Simulation summary

According to rev-vdW-DF2, HfCl4 adsorbed on Cu(100), with half a layer of Cl in fourfold hollows (c(2×2)) (associative (non-dissociative) adsorption at 0.99 nm⁻²) (remark: not checked against measurements) has a ΔE_ads (negative means binding) of -0.38 eV. According to r2SCAN+rVV10, Ni(CO)4 adsorbed on bare NiAl(110) (coverage 1.08 per nm², intact) (remark: this method missed its lab check; partly dissociated, with a bond stretched by over 18%; at best metastable, as a reacted form is lower in r2SCAN+rVV10) has a ΔE_ads (negative means binding) of -2.05 eV. According to RPA@PBEsol//r2SCAN+rVV10, HfCl₄ adsorbed on hydroxylated m-HfO₂(001), 7.6 bridging OH nm⁻² (associative (non-dissociative) adsorption at 0.95 nm⁻²) (remark: not checked against measurements; partly dissociated, with a bond stretched by over 18%) has a ΔE_ads (negative means binding) of -2.65 eV. At the vdW-DF2 level, HfI₄/H(1 ML, fcc)/Ru(0001) (associative (non-dissociative) adsorption at 0.99 nm⁻²) (remark: not checked against measurements) shows a ΔE_ads (negative means binding) of -0.56 eV. According to rev-vdW-DF2//r2SCAN+rVV10, CO precursor or reactant on a dried a-SiO₂ film surface with strained, exposed Si and 1.4 free OH/nm² (associative (non-dissociative) adsorption at 0.69 nm⁻²) (remark: the same calculation in r2SCAN+rVV10 missed its lab check; one small patch, and a learned potential made the glass; the surface is metastable, as it has a lower form; at best metastable, as a reacted form is lower in r2SCAN+rVV10) has a ΔE_ads (negative means binding) of -0.23 eV. At the rev-vdW-DF2//r2SCAN+rVV10 level, SiH₃(NiPr₂) adsorbed on H-terminated Si(111), with one H on each top Si atom (associative (non-dissociative) adsorption at 0.87 nm⁻²) (remark: not checked against measurements) shows a ΔE_ads (negative means binding) of -0.41 eV. At the RPA@PBEsol//r2SCAN+rVV10 level, HfCl₄ adsorbed on single-layer MoS₂ without a substrate (associative (non-dissociative) adsorption at 0.72 nm⁻²) (remark: not checked against measurements) shows a ΔE_ads (negative means binding) of -0.40 eV. At the ωB97M-V//r2SCAN+rVV10 level, GeH4 adsorbed on hydroxylated bixbyite Y2O3(111), with 3.1 bridging OH per nm² (coverage 0.52 per nm², intact) (remark: not checked against measurements) shows a ΔE_ads (negative means binding) of -0.43 eV. At the HSE06-D3//r2SCAN+rVV10 level, SiH3(NMe2) adsorbed on chlorinated rutile TiO2(110), with 2.6 terminal Cl and 2.6 bridging Cl per nm² (coverage 0.87 per nm², intact) (remark: not checked against measurements; depends on the slab's thickness; at best metastable, as a reacted form is lower in r2SCAN+rVV10) shows a ΔE_ads (negative means binding) of -1.09 eV. At the rev-vdW-DF2//r2SCAN+rVV10 level, AlMe2Cl adsorbed on bare α-Al2O3(1-102) (coverage 0.82 per nm², intact) (remark: not checked against measurements; counts from the monomer, though the vapour can be largely dimers) shows a ΔE_ads (negative means binding) of -2.68 eV. According to rev-vdW-DF2, pyridine adsorbed on bare TiN(111), ending in Ti (associative (non-dissociative) adsorption at 1.08 nm⁻²) (remark: the same calculation in r2SCAN+rVV10 missed its lab check) has a ΔE_ads (negative means binding) of -4.87 eV. According to optB88-vdW//rev-vdW-DF2, the HCl adsorbate on Co(0001) (remark: the same calculation in rev-vdW-DF2 missed its lab check) has a binding energy to the surface (negative if bound) of -0.25 eV. According to optB88-vdW//rev-vdW-DF2, the CHCCHCO adsorbate on Rh(111) (remark: the same calculation in rev-vdW-DF2 missed its lab check) has a binding energy to the surface (negative if bound) of -3.90 eV and a formation energy taking CH₄(g), H₂O(g) and H₂(g) as reference states of 4.53 eV. At the RPBE//rev-vdW-DF2 level, MoCl4 adsorbed on Mo(110) precovered with 7.1 CH3 per nm² (1.12 nm² cell) (remark: the same calculation in rev-vdW-DF2 missed its lab check on clean surfaces) shows a binding energy to the surface (negative if bound) of 0.62 eV. According to optB88-vdW//rev-vdW-DF2, HN(CH₃)₂/t-WSi₂(112) (Si-terminated) (remark: the same calculation in rev-vdW-DF2 missed its lab check) has a binding energy to the surface (negative if bound) of -1.45 eV and a formation energy taking CH₄(g), NH₃(g) and H₂(g) as reference states of 0.43 eV. At the HSE06-D3//r2SCAN+rVV10 level, AlMe2Cl adsorbed on fluorinated monoclinic ZrO2(-111), with 18.0 F per nm² (associative (non-dissociative) adsorption at 0.75 nm⁻²) (remark: not checked against measurements; counts from the monomer, though the vapour can be largely dimers; the surface is metastable, as it has a lower form; at best metastable, as a reacted form is lower in r2SCAN+rVV10; a bond of the surface opens) shows a ΔE_ads (negative means binding) of -1.60 eV.